{"compound": "Ga3AlP2As2", "space_group": "No. 42", "system": "+1.5% (100) biaxial strain", "method": "HSE06 hybrid DFT", "calculated bandgap [eV]": 1.84}
{"compound": "Ag5Cu3", "space_group": "No. 10", "system": "-0.8% (001) biaxial strain", "method": "DFT-LDA", "calculated bandgap [eV]": 0.00}
{"compound": "Zr3Pt2Se10", "space_group": "No. 12", "method": "sX-LDA", "calculated bandgap [eV]": 0.57}
{"compound": "GaBP2", "space_group": "No. 156", "system": "+1.6% (11-20) biaxial strain", "method": "v2-sregTM", "calculated bandgap [eV]": 0.23}
{"compound": "SrPbSn2O6", "space_group": "No. 121", "method": "evGW0@r2SCAN", "calculated bandgap [eV]": 3.68}
{"compound": "epsilon-bismuth oxide", "system": "under biaxial strain of -3.6% in the (001) plane, other dimensions fixed", "method": "HSE12", "calculated bandgap [eV]": 3.26, "measured": "unstrained Bi2O3 (tetragonal): band gap 2.78 eV"}
{"compound": "Mg4Ag2Au4InPb", "space_group": "No. 10", "method": "HSE06 hybrid DFT", "calculated bandgap [eV]": 0.00}
{"compound": "InGa5Te3Se3", "space_group": "No. 8", "system": "at a pressure of 1 GPa", "method": "HSEsol", "calculated bandgap [eV]": 1.48}